formula, space group, system, functional, mean atomic volume [Å^3/atom]
Sn6H16O4P2, P-1, -0.75% biaxial strain in the (100) plane, HSE06+D3, 16.2